* Al7La2Mg (#115), cadmium substituting for aluminum (site 1 of 5), 1 of 28 replaced: r²SCAN+SOC energy of substitution -0.14 eV
* ZrTiSnS6 (P3m1), Sc substituting for Ti, 1 in 4: r²SCAN+rVV10 energy of substitution -0.54 eV
* Ge4Si5Sn3 (#6), boron substituting for silicon (site 3 of 5), 1 of 10 replaced: PET-OMat-S (machine-learned potential) energy of substitution 0.99 eV
* InSnTe, gallium substituting for tin in a sheet, 1 of 8 replaced: DFT-PBEsol energy of substitution 0.15 eV
* Al3As2InP2 (#156), tellurium substituting for phosphorus (next to 1 Al and 3 In), 1 of 18 replaced: DFT (LDA) (remark: doubtful: it includes the strain energy of another functional's geometry) energy of substitution 1.31 eV
* C2HgIKN2 (#63), aluminum substituting for mercury, 1 of 6 replaced: r²SCAN+D4+SOC (remark: doubtful: it includes the strain energy of another functional's geometry) energy of substitution -0.03 eV
* AgCd2GaS4 (Pmn21), Co substituting for Ga, 1 in 4: hybrid DFT (HSE06) energy of substitution 1.55 eV
* beta-AlNi, beryllium substituting for nickel, 1 of 16 replaced: DFT (r2SCAN) (remark: doubtful) energy of substitution 1.39 eV